formula; space group; system; method; remark; result
GaAl3PAs3; Cm; -0.5% biaxial strain in the (010) plane; LMBJ; -; calculated min. direct gap 2.365 eV
AlGa6N7; No. 119; -; PBEsol; -; "lowest zone-centre optic mode frequency (negative when imaginary) 98.14 cm⁻¹; orientationally averaged electronic relative permittivity εr,∞ 5.758; average lattice thermal conductivity at 300 K 109.8 W/(m K); κ_lat ⊥ c at 300 K 129.4 W/(m K); mean κ_lat of the monoisotopic crystal at T = 300 K 125.8 W/(m K); n_avg (long-wavelength limit, mean over directions) 2.400"
Na2KCsTe2; No. 99; -; WC; -; cell volume per atom 37.2 Å3/atom
Al4CuMg; No. 12; -; r2SCAN; -; lowest zone-centre optic mode frequency (negative when imaginary) 66.41 cm⁻¹
Mn2GeSe4; No. 65; on the lattice of Mn2SnSe4; PBEsol; -; lowest zone-centre optic mode frequency (negative when imaginary) 66.15 cm⁻¹
ZnC2N2S2; No. 12; -; rVV10; -; cell volume per atom 17.3 Å3/atom
Pb2ZnHgAs4; No. 82; -; PET-OMat-S (machine-learned potential); -; formation energy 0.05 eV per atom
ordered Al0.5In0.5Sc; No. 63; -; PBEsol; -; lowest zone-centre optic mode frequency (negative when imaginary) 23.73 cm⁻¹
CsNa2I3; P-3m1; -; PBEsol0; -; lowest zone-centre optic mode frequency (negative when imaginary) 38.37 cm⁻¹
Al5GaSbAs5; No. 156; -3% biaxial strain in the (0001) plane; PBEsol; doubtful: the gap is so narrow that the bands may be crossed or inverted; calculated E_gap 0.11 eV
SnV2; No. 139; at 3 GPa; PBEsol; without LO-TO splitting; highest-frequency Γ mode without LO–TO splitting 279 cm⁻¹
Sn2Nb; No. 140; -; PBEsol; -; bulk resistivity at room temperature 32.0 μΩ-cm
MgCaSb; No. 139; -; r2SCAN; -; cell volume per atom 26.8 Å3/atom
SnGe5; Imm2; +1.5% biaxial strain in the (010) plane; r2SCAN; -; "a-axis length 4.179 Å; cell length b 12.28 Å; cell parameter along the c axis 5.922 Å; ρ_calc 5.266 g/cm^3; mean distance to the closest neighbouring atom 2.499 Å; smallest first-neighbour distance of germanium 2.470 Å"
LaSc2NC2; P-3m1; -; LDA; -; density of states within about 0.2 eV of the Fermi energy 0.955 states/eV per atom
Zr5TiSn2; I4/mmm; -; r2SCAN+SOC; -; density of states within about 0.4 eV of the Fermi energy 1.173 states/eV per atom
Cu10NiCo; No. 12; -; optB88-vdW; -; net spin moment 0.10 μ_B/atom
In3Ni2; No. 164; -1% biaxial strain in the (11-20) plane; PET-OMAD-S (machine-learned potential); -; "strain energy 2.024 meV atom⁻¹; mean biaxial stress (tension positive) -1.919 GPa"
ZnAuHf; No. 187; -; PBEsol; -; "bulk resistivity × MFP, directional mean 10.00 10⁻¹⁶ Ω m²; (ρλ)_ab 19.52 10⁻¹⁶ Ω m²; ρ × λ parallel to the c axis 5.062 10⁻¹⁶ Ω m²; Poisson's ratio (Voigt–Reuss–Hill average) 0.321; speed of sound (longitudinal, polycrystalline) 3.930 km/s; isotropic aggregate VS 2.017 km/s"
KRbLiSb; No. 216; -; HSEsol; -; calculated min. direct gap 0.861 eV
HfSi2S6; P-31m; -; TASK; -; effective mass of electrons 0.59 m_e
Al2MgSe4; No. 111; -; PET-OMAD-S (machine-learned potential); -; formation energy -0.93 eV per atom
GaCo4Y; No. 216; -; r2SCAN; without LO-TO splitting; highest-frequency Γ mode without LO–TO splitting 287 cm⁻¹
ordered Si0.5Ge0.5Cl2; No. 31; -; rVV10; -; formation energy -0.99 eV per atom